Calculated properties

| Formula | System | Method | Remark | Result |
|---|---|---|---|---|
| clean m-HfO2(-111) | one impact of a neutral 5 eV Cl atom, impacting along the normal, with in-plane distances of 0.80 Å from O (1.2 Å below the surface top) and 1.59 Å from Hf (1.2 Å below the surface top), at 0 K | r2SCAN molecular dynamics | the total energy wasn't well conserved; one trajectory, not a mean | peak recoil kinetic energy of any single O atom in the slab 1.23 eV; peak recoil kinetic energy of any single Hf atom in the slab 0.60 eV |
| amorphous SiO2 with 4.1 Si-CH3 per nm² | one impact of a neutral 25 eV Ar atom, incident along the normal, aimed at a point 0.1 Å from the middle of the widest gap between the top atoms, on a line that passes 1.83 Å from O 1.7 Å below the top and 1.53 Å from O 2.5 Å below the top, slab at 0 K | r2SCAN molecular dynamics | the total energy wasn't well conserved; one trajectory, not a mean; a learned potential made the glass | peak recoil kinetic energy of any single O atom in the slab 5.36 eV; peak recoil kinetic energy of any single Si atom in the slab 1.32 eV; peak recoil kinetic energy of any single C atom in the slab 0.28 eV; peak recoil kinetic energy of any single H atom in the slab 0.22 eV |